DFT results

PBE+D3(BJ) gives a sheet of MoWS4 in Cm (3 layers) (remark: doubtful) a mean electron effective mass of 0.80 electron masses.
HSE06 gives As substituting for S in a sheet of GaSBr (12.5% As) (remark: doubtful) a net spin moment of the cell of 0.500 μB and a largest spin moment on one atom of 0.120 μB.
r2SCAN predicts that the (010) surface of IrMoO5 in Amm2 (3.9 Å film) has a density of states within about 0.2 eV of the Fermi level of 0.238 states/eV per atom.
PBE predicts that Sn2SeS3 in R-3m has a density of 4.499 g/cm³, a mean distance to the nearest neighbour of 2.629 Å, a lattice constant a of 7.615 Å, a lattice constant c of 18.19 Å, a mean distance from S to its 3 nearest neighbours of 2.611 Å and a mean distance from Se to its 3 nearest neighbours of 2.729 Å.
rev-vdW-DF2 predicts that a freestanding sheet of In2BrI in Amm2 (1 layer thick) has a formation energy of -0.67 eV per atom.
PBE predicts that a silver substitutional on tin (site 2 of 2) in a sheet of CdSn3O4 (16.7% Ag-doped) (remark: doubtful) has a work function of 4.90 eV.
AM05 gives a neutral vacancy on the oxygen sublattice (next to 3 Cd and 1 Zn) in CdZnO2 in P3m1 (36-atom supercell, referenced to the pure elements) (remark: doubtful: it includes the strain energy of another functional's geometry) a formation energy of 2.04 eV.
PBE gives the (10-10) wurtzite SiC surface (5.4 Å slab, dangling bonds saturated with H) an electron affinity of 1.62 eV.
LDA predicts that a neutral vacancy on the nitrogen sublattice (next to 2 Ta and 4 Ti) in Ti3Ta3C4N2 in P4mm (48-atom simulation cell) has a density of states within about 0.4 eV of the Fermi level of 0.359 states/eV per atom.
r2SCAN gives a titanium substitutional on scandium in ScRu2 in P6_3/mmc (25% Ti-doped) a lattice constant a of 5.075 Å, a lattice constant c of 8.569 Å, a mean distance from the doped site to its 16 nearest neighbours of 3.030 Å and a change in volume per atom of -1.672 %.
PBE predicts that TaNbWP3 in P3m1 has a density of states within about 0.4 eV of the Fermi level of 0.344 states/eV per atom.
r2SCAN predicts that the (001) MgCuAl2 surface in Cmcm (3.5 Å thick film) has a density of states within about 0.2 eV of the Fermi level of 0.714 states/eV per atom.
TPSS gives neutral hydrogen in an interstitial position in Al4As3P in P-43m (32-atom supercell, referenced to the pure elements) (remark: doubtful: it includes the strain energy of another functional's geometry) a formation energy of 2.11 eV.
PBEsol gives a (001) surface slab of CoRu (roughly 12 angstroms thick) a net magnetic moment of 0.39 μB per atom.
PBE predicts that the (001) surface of Li2MnCoAs2 in P-4m2 (6.2 Å film) (remark: doubtful) has a surface energy of 0.34 J/m².
PBEsol gives the (110) cubic SrF2 surface (4.1 Å thick film) a surface energy of 0.51 J/m². When SrF2 (fluorite, Fm-3m) is measured, the surface energy is 0.356 J/m² (controlled cleavage).
PBEsol gives the (11-20) surface of CuPt-ordered In2AsSb in R3m (4.5 Å film) a mean distance to the nearest neighbour of 2.645 Å, a distance between the film's outermost nuclei of 3.092 Å and a shortest distance between two atoms of 2.593 Å.
r2SCAN predicts that a freestanding sheet of GeIBr has an ionization potential of 6.08 eV.
SevenNet-l3i5 (machine-learned potential) gives Al substituting for Zn (site 1 of 2) in CdZn2Te3 in P63mc (1 in 12) a substitution energy of 0.06 eV.
PBE gives the (11-20) Cd3Hg2S3Se2 surface in R3m (6.4 Å thick film) an electron affinity of 4.44 eV.
PBEsol predicts that the (010) GaAlAs2 surface in Cm (6.0 Å thick film) has an ionization potential of 5.21 eV.
r2SCAN gives the (11-20) surface of Si2GeSn in P3m1 (4.1 Å film, hydrogen-capped) an electron affinity of 2.84 eV.
PBEsol predicts that the (11-20) surface of Hg4ZnSeTe4 in R3m (4.5 Å film) has a surface energy of 0.15 J/m².
PBE gives Zr substituting for Sc in La3ScGe3 in P-6m2 (1 in 4) a substitution energy of 0.84 eV.
PET-OMat-S (machine-learned potential) gives Ga2Al2As3P in Fmm2 a bulk modulus of 67 GPa.
PBEsol gives a tellurium substitutional on antimony (site 3 of 5) in In4GaSb5 in R3m (20% Te-doped) (remark: doubtful) a density of states within about 0.4 eV of the Fermi level of 0.277 states/eV per atom.
PBE predicts that the (010) HfTiO4 surface in P2_1/c (9.5 Å thick film) has a calculated smallest direct gap of 2.977 eV.
MACE-MPA-0 (machine-learned potential) gives the (110) TiRhCoAl surface in P4mm (4.2 Å thick film) a surface energy of 1.78 J/m².
PBEsol gives K3RbNa4Te4 in P-43m a mean electron effective mass of 0.25 electron masses.
PBEsol predicts that the (010) PtNiGe2 surface in P2_1/m (7.2 Å thick film) has a mean distance to the nearest neighbour of 2.365 Å, a distance between the film's outermost nuclei of 5.520 Å and a shortest distance between two atoms of 2.305 Å.
r2SCAN+rVV10 gives a freestanding sheet of TiOBr in Pmmn (1 layer thick) a formation energy of -2.46 eV per atom.
r2SCAN gives a zinc substitutional on gallium in Ti2Ga in P6_3/mmc (1-in-12 replacement) a density of states within about 0.4 eV of the Fermi level of 1.003 states/eV per atom.